Calculated properties

crystal; symmetry; measured; method; remark; magnetic moment per atom [μB/atom]
ordered BaHf0.5Ti0.5O3; Amm2; -; r²SCAN; -; 0.0
AlSiTe3; R-3; -; HSE06+D3; -; 0.0
TcMnGa2; Fm-3m; -; PBE; -; 0.8
NaGeO(AsO4); C2/c; -; r²SCAN; -; 0.0
CsGaHP3O10; P2/c; -; r²SCAN; -; 0.0
Au2ReCl6; P2/c; -; r2SCAN+rVV10; -; 0.0
CuBeGaSe3; Cm; -; HSE06; -; 0.0
Sr2LaVO6; Cmc21; -; PBE; -; 0.0
Ac5SbSe4; R-3m; -; r2SCAN+rVV10; -; 0.0
ZnCrO4; Cmcm; -; PBE; -; 0.0
(C2H3N)(CNI); R3m; -; r2SCAN+D4; -; 0.0
LiTaOCl4; I-4; -; r2SCAN+rVV10; -; 0.0
HoNiO3 perovskite; Pnma; -; PBE; 4f moments left out; 0.2
CuFe2O4; R3m; CuFe2O4 (inverse spinel, Fd-3m): saturation moment per atom = 0.186 μB; r2SCAN+U; -; 0.9
CrB; Pnma; -; PBE; -; 0.0
CeCo4B; P6/mmm; saturation moment per atom = 0.183 μB (CeCo4B type, 4.2 K); PBE; -; 0.4